Al2NP in R3m, Pb substituting for Al (4-fold site), 1 in 14 | PBE | unit-cell parameter a: 3.503 Å | lattice parameter c: 17.76 Å | average distance from the dopant site to its nearest neighbor: 2.322 Å | relative change in mean atomic volume: 2.901 %
cubic ordered GaSb₀.₂₅P₀.₇₅ in P4̄3m | revPBE+D3(BJ) (remark: doubtful: it includes the strain energy of another functional's geometry) | excess enthalpy over a mechanical mixture of F4̄3m GaSb and F4̄3m GaP: 52.44 meV per atom
rhombohedral AlB₃SbAs₃ in R3m | PET-OMAD-S+D3(BJ) (machine-learned potential) | volume: 17 Å^3/atom
monoclinic Mo₂WGeSi₅ in Cm | PBEsol | average distance between W and its 10 nearest neighbours: 2.618 Å | average distance between Mo and its 10 nearest neighbours: 2.627 Å
monoclinic SnBiSbTe₄ in P2₁/m, 2D sheet, 1L | LDA | VBM depth below vacuum: 5.1 eV
CsCl-type caesium iodide in Pm3̄m, (110) surface plane, thickness t = 12.7 Å | r2SCAN (remark: doubtful: it includes the strain energy of another functional's geometry) | surface formation energy: 0.1 J/m^2
CaAl2Si2, (11-20) film, about 8 Å thick, with Li for the outermost Ca | SCAN | average DOS within approximately ±0.2 eV of the Fermi level: 0.410 states/eV per atom
FeBr3 in R-3, neutral Fe vacancy, 32-atom cell | TPSS (remark: doubtful: the moment doesn't fit the electron count, so bands are partly filled on this k-mesh) | calculated ε(lowest unoccupied) − ε(highest occupied): 0.000 eV
rutile tin(IV) oxide, neutral hydrogen interstitial defect, 24-atom simulation cell, +3% equibiaxial strain parallel to (001) | LDA | maximum host-atom displacement: 0.357 Å
orthorhombic NiGe in Pnma, (010) surface, 7.0 Å film | PBE | average nearest-neighbor distance: 2.346 Å | slab thickness between the outermost nuclei: 5.241 Å | closest atom–atom distance: 2.332 Å
triclinic Mg₂H₄MoWO₁₀ in P1 | PBEsol (remark: doubtful: it includes the strain energy of another functional's geometry) | excess enthalpy over a mechanical mixture of P1̄ MgH₂MoO₅ and P1̄ MgH₂WO₅: 0.059 meV per atom
MoPI in P63mc, Te substituting for I, 1 in 8 | r²SCAN+rVV10 | average DOS within approximately ±0.4 eV of the Fermi level: 0.281 states/eV per atom